Computed values

Compound, Space group, Functional, Result
Y3C2, P-3m1, "phonons alone in r2SCAN, at 300 K", "r2SCAN electron mean free path at room temperature, including any spin-orbit correction 9.8 nm; phonon-limited electrical resistivity at room temperature 41.67 μΩ cm"
La4ScGaAl2O12, R-3, DFT-HSE06, computed band-gap energy 5.9 eV